r2SCAN+rVV10 predicts that initially bare m-HfO2(-111) after adsorption of 10.7 HCl/nm² (cell area 1.31 nm²) (remark: a rebuilt layer, which a real surface needn't reach; from a provisional projection) has an ICOHP(H-O), mean for added H bonded to 1 O of -8.75 eV and an average covalent bond order ICOBI between H and O for newly added H bonded to 1 O of 0.70. r2SCAN+rVV10 gives hydroxylated wurtzite ZnO(0001), with 5.6 bridging OH per nm², after adsorbing 0.9 HF per nm² (1.08 nm² cell) (remark: a rebuilt layer, which a real surface needn't reach; from a provisional projection; the polar slab has an unscreened field) an ICOHP(H-O), mean for added H bonded to 1 O of -9.05 eV and an average covalent bond order ICOBI between H and O for newly added H bonded to 1 O of 0.72. r2SCAN+rVV10 gives initially bare m-ZrO2(-111) after adsorption of 6.8 HBr/nm² (cell area 1.33 nm²) (remark: a rebuilt layer, which a real surface needn't reach; from a provisional projection) an ICOHP(H-O), mean for added H bonded to 1 O of -8.55 eV and an average covalent bond order ICOBI between H and O for newly added H bonded to 1 O of 0.68. r2SCAN+rVV10 gives a restructured β-Ga2O3(010) surface, fluorinated with terminal and bridge-bonded F, onto which 1.5 HF per nm² have been adsorbed (cell area 1.37 nm²) (remark: a rebuilt layer, which a real surface needn't reach; from a provisional projection) an ICOHP(H-O), mean for added H bonded to 1 O of -9.24 eV and an average covalent bond order ICOBI between H and O for newly added H bonded to 1 O of 0.72. r2SCAN+rVV10 gives initially bare rutile SnO2(110), after adsorbing 1.6 HCl per nm² (1.29 nm² cell) (remark: from a provisional projection; sensitive to the slab's thickness) an ICOHP(H-O), mean for added H bonded to 1 O of -9.12 eV and an average covalent bond order ICOBI between H and O for newly added H bonded to 1 O of 0.76. r2SCAN+rVV10 predicts that HBr/In2O3(111) (bixbyite phase, coverage 10.1 nm⁻², clean starting surface) (cell area 1.78 nm²) (remark: a rebuilt layer, which a real surface needn't reach; from a provisional projection) has an ICOHP(H-O), mean for added H bonded to 1 O of -8.82 eV and an average covalent bond order ICOBI between H and O for newly added H bonded to 1 O of 0.73. r2SCAN+rVV10 predicts that a reorganized amorphous SiO2 surface with OH termination after HF adsorption to a coverage of 1.4 nm⁻² (cell area 1.45 nm²) (remark: a rebuilt layer, which a real surface needn't reach; from a provisional projection; one patch of a glass that a learned potential made) has an ICOHP(H-O), mean for added H bonded to 1 O of -9.25 eV and an average covalent bond order ICOBI between H and O for newly added H bonded to 1 O of 0.79.